## B$_{5}$P$_{3}$Sb$_{2}$ (R3m)
HSE06 hybrid DFT results
calculated smallest direct gap: 1.897 eV
hole mass (harmonic mean over directions): 0.291 m_e

## NiIr$_{2}$Si$_{6}$ (P-3m1)
GGA-PBEsol results
bulk modulus: 182 GPa

## Rb2NaP (P63/mmc), +0.75% biaxial strain in the (0001) plane
DFT-LDA results
remark: without LO-TO splitting
highest zone-center phonon frequency: 178 cm⁻¹

## Ti3Mo3Ge2Si (P-62m)
GGA-PBEsol results
remark: without LO-TO splitting
highest zone-center phonon frequency: 456 cm⁻¹

## Al$_{2}$Ga$_{3}$BAs$_{6}$ (P3m1), (0001) plane strained biaxially by +1.6%
DFT-LDA results
energy relative to the unstrained cell: 5.584 meV/atom
mean in-plane stress, positive in tension: 2.624 GPa

## InMgP (P3m1)
PET-OMat-S (machine-learned potential) results
volume: 23 Å³ per atom

## monoclinic Ga2SSeTe (Cc, No. 9)
PET-OMat-S (machine-learned potential) results
bulk modulus: 23 GPa

## TiSiC$_{2}$ (P-4m2), at 15 gigapascals
r2SCAN meta-GGA results
lowest optical phonon at the zone centre (negative if imaginary): 269.0 cm⁻¹
mean lattice thermal conductivity at 300 K: 96.43 W/(m K)
lattice thermal conductivity across the c axis at 300 K: 119.1 W/(m K)
lattice thermal conductivity along the c axis at 300 K: 51.09 W/(m K)
mean lattice thermal conductivity at 300 K with a single isotope of each element: 105.3 W/(m K)

## SiSn (P-6m2)
GGA-PBEsol results
remark: doubtful: the gap is so narrow that the bands may be crossed or inverted
calculated smallest direct gap: 0.107 eV

## RhNiMg$_{4}$ (Cmmm)
HISS results
density of states within about 0.2 eV of the Fermi level: 0.234 states/eV per atom
shear modulus (Hill average): 46.26 GPa
Young's modulus (Hill average): 111.3 GPa
Poisson's ratio (Hill average): 0.203
longitudinal speed of sound in a polycrystal: 5.400 km/s
transverse speed of sound in a polycrystal: 3.296 km/s

## Zr$_{3}$Y$_{3}$Sb$_{5}$As (Cm)
r2SCAN meta-GGA results
volume: 26 Å³ per atom

## ZnNiAgLa (R3m), in the unit cell of LaRhNiZn
GGA-PBEsol results
resistivity from phonons at 300 K (in the basal plane): 17.79 μΩ cm
resistivity from phonons at 300 K (along c): 48.15 μΩ cm
electron-phonon coupling constant λ: 0.448
electrons' mean free path at 300 K: 6.088 nm

## NiAl2 (Fm-3m)
HSE06 hybrid DFT results
remark: doubtful: it includes the strain energy of another functional's geometry
formation energy: -0.5 eV per atom

## Cu$_{2}$Pt$_{3}$Ge (Cmmm)
vdW-DF3-opt2 results
volume: 14 Å³ per atom

## ZnS (P63mc), at 10 GPa
r2SCAN meta-GGA results
lattice constant a: 3.682 Å
lattice constant c: 42.14 Å
density: 4.578 g/cm³
mean distance to the nearest neighbour: 2.255 Å
shortest distance from S to its first shell of neighbours: 2.254 Å
longest distance from S to its first shell of neighbours: 2.259 Å
experiment: ZnS (β, hexagonal 6mm, P63mc) at ambient pressure: density = 4.1 g/cm³ (single crystal)

## CoNbTa (Fmmm)
HSE06 hybrid DFT results
remark: doubtful: it includes the strain energy of another functional's geometry
formation energy: 0.0 eV per atom

## BaPb2S3 (P-3m1)
PBEsol on HSE06 bands + spin-orbit coupling results
electron mobility at 300 K (mean over directions): 102.4 cm²/(V s)
electron mobility at 300 K (in the basal plane): 123.7 cm²/(V s)
electron mobility at 300 K (along c): 59.95 cm²/(V s)
hole mobility at 300 K (mean over directions): 45.61 cm²/(V s)
hole mobility at 300 K (in the basal plane): 46.65 cm²/(V s)
hole mobility at 300 K (along c): 43.54 cm²/(V s)

## Sr$_{5}$SSe$_{4}$ (I4/mmm), at 4 gigapascals
HSE06 hybrid DFT results
calculated smallest direct gap: 3.000 eV

## AlWO$_{4}$ (Cmmm)
HSE03 results
remark: without LO-TO splitting
highest zone-center phonon frequency: 901 cm⁻¹

## Pb3ZnSn2Te6 (Amm2), on the lattice of Pb3CdSn2Te6
r2SCAN meta-GGA results
remark: without LO-TO splitting
highest zone-center phonon frequency: 162 cm⁻¹

## Hf$_{3}$P$_{4}$ (R-3m)
GGA-PBEsol results
remark: doubtful
density of states within about 0.2 eV of the Fermi level: 0.454 states/eV per atom

## Ir$_{2}$YMg$_{2}$ (I4/mmm), in the unit cell of Mg$_{2}$YFe$_{2}$
HSE06 hybrid DFT results
lowest optical phonon at the zone centre (negative if imaginary): 40.12 cm⁻¹

## Nowotny–Juza ZnLiAs
DFT-LDA results
volume: 16 Å³ per atom

## AlScYAg (F-43m)
HISS results
remark: without LO-TO splitting
highest zone-center phonon frequency: 257 cm⁻¹

## ZnP$_{2}$ (P6$_{3}$/mmc)
r2SCAN meta-GGA results
remark: without LO-TO splitting
highest zone-center phonon frequency: 397 cm⁻¹

## Cs$_{2}$SCl$_{4}$IBr (I4mm)
DFT-LDA results
remark: doubtful: it relaxed to a cell whose proportions differ from the given one's by over 8%
formation energy: -1.5 eV per atom

## Hf2TaAlC4 (Pmmm)
LDA (VWN) results
density of states within about 0.2 eV of the Fermi level: 0.129 states/eV per atom

## Al2CO (R-3m)
AM05 results
formation energy: -1.2 eV per atom

## Zr$_{6}$C (P-31m)
HSE06 hybrid DFT results
formation energy: -0.3 eV per atom

## In$_{5}$As$_{4}$Sb (R3m), +1.5% axial strain in the [11-20] direction
r2SCAN meta-GGA results
volume: 30 Å³ per atom

## LaSeCl (F-43m)
vdW-DF-C09 results
volume: 28 Å³ per atom

## Zn$_{3}$HgS$_{2}$Se$_{2}$ (Pm), +2% axial strain in the [100] direction
Stillinger-Weber (force field) results
volume: 23 Å³ per atom